Simulation summary

Within DFT (LDA), a superlattice of alternating (111) layers of rock-salt MgO and CaO (1:1 cation layers per repeat, no external stress) (remark: not checked against measurements) is found to have an energy relative to 0.5 rock-salt MgO + 0.5 rock-salt CaO of 158.1 meV per formula unit.